Simulation summary

amorphous HfO<sub>2</sub> surface with an OH density of 6.7 nm⁻², trimethylindium adsorbed on a full inhibitor layer of (dimethylamino)trimethylsilane (bound by SiMe3(NMe2) + H* → SiC3H9* + C2H7N; 2.5 per nm²), less one molecule per cell,, slab cell with a surface area of 1.19 nm²; rev-vdW-DF2//r2SCAN+rVV10 (remark: not checked against measurements; one patch of a glass that a learned potential made); molecular adsorption energy (negative if bound): -0.92 eV
bare Cu(111), reaction [C4H7O2]* + Hf(NMe2)4 → NMe2* + [C4H7O2]Hf(NMe2)3* (Hf(NMe2)4 = tetrakis(dimethylamido)hafnium) at a full inhibitor layer of butanoic acid (bound by nPrCOOH → C4H7O2* + ½ H2; 6.1 per nm²), less one molecule per cell,, 1.48 nm² cell; optB88-vdW//r2SCAN+rVV10 (remark: not checked against measurements); apparent activation energy relative to the separated reactants: 1.72 eV; surface reaction barrier starting from the adsorbed state: 2.52 eV
clean (110) facet of W, tetraisopropoxohafnium adsorbed on a full inhibitor layer of aniline (bound by aniline → C6H6N* + ½ H2; 2.7 per nm²), less one molecule per cell,, 1.48 nm² surface unit cell, gas-phase pressure of 10 Pa; transition-state theory on optB88-vdW//r2SCAN+rVV10 (remark: not checked against measurements; with estimated vibrations); base-10 logarithm of the equilibrium fractional coverage of the intact adsorbate at 250 °C, without reactions: -4.8
bare Ru(0001), H2O adsorbed on a full inhibitor layer of butanoic acid (bound by nPrCOOH → C4H7O2* + ½ H2; 6.3 per nm²), 1.57 nm² cell; transition-state theory on r2SCAN+rVV10 (remark: this method missed its lab check on layers' densities and losses; includes a rearrangement of the surface); activation energy for molecular desorption from the Arrhenius equation at 250 °C: 0.84 eV; log10 of the attempt frequency for molecular desorption in s⁻¹ at 250 °C: 17.3; 150 °C rate constant for desorption as the intact molecule, as log10(k/s⁻¹): 7.3; 250 °C rate constant for desorption as the intact molecule, as log10(k/s⁻¹): 9.2; 350 °C rate constant for desorption as the intact molecule, as log10(k/s⁻¹): 10.5; 450 °C rate constant for desorption as the intact molecule, as log10(k/s⁻¹): 11.4
bare TiN(100), reaction C12H28NSi* + H2 → SiMe2(nOct)(NMe2) + H* at a full inhibitor layer of (dimethylamino)dimethyl(octyl)silane (bound by SiMe2(nOct)(NMe2) → SiC12H28N* + ½ H2; 1.1 per nm²), 1.78 nm² cell, gas at 10 Pa; transition-state theory on rev-vdW-DF2//r2SCAN+rVV10 (remark: r2SCAN+rVV10 missed its lab check on layers' densities and losses; the reference surface relaxed to a lower form); Arrhenius activation energy for desorption of the gaseous product at 250 °C: 1.81 eV; log10[k<sub>des</sub>(product) (s⁻¹)] at 250 °C: 3.3
amorphous SiO<sub>2</sub> surface with an OH density of 4.1 nm⁻², reaction O-[C3H9Si]* + AlHMe2 → O-AlHMe* + [C3H9Si]Me (AlHMe2 = hydridodimethylaluminium) at a full inhibitor layer of (dimethylamino)trimethylsilane (bound by SiMe3(NMe2) + H* → SiC3H9* + C2H7N; 2.8 per nm²), 1.45 nm² surface unit cell, gas-phase pressure of 10 Pa; transition-state theory on r2SCAN+rVV10 (remark: not checked against measurements; one patch of a glass that a learned potential made; the slab has a lower form; with estimated vibrations); base-10 logarithm of the Arrhenius A factor for reaction from the adsorbed precursor state in s⁻¹ at 250 °C: 13.2; log10(k/s⁻¹) from the adsorbed state at 250 °C: 0.0
clean RuO<sub>2</sub> (110) facet, tetrakis(dimethylamido)hafnium adsorbed, slab cell with a surface area of 1.18 nm²; transition-state theory on optB88-vdW//r2SCAN+rVV10 (remark: not checked against measurements; its electronic state is in doubt; r2SCAN+rVV10's magnetism here may be an artefact); activation energy for molecular desorption from the Arrhenius equation at 250 °C: 4.29 eV; 150 °C rate constant for desorption as the intact molecule, as log10(k/s⁻¹): -26.8; 250 °C rate constant for desorption as the intact molecule, as log10(k/s⁻¹): -17.1; 350 °C rate constant for desorption as the intact molecule, as log10(k/s⁻¹): -10.5; 450 °C rate constant for desorption as the intact molecule, as log10(k/s⁻¹): -5.7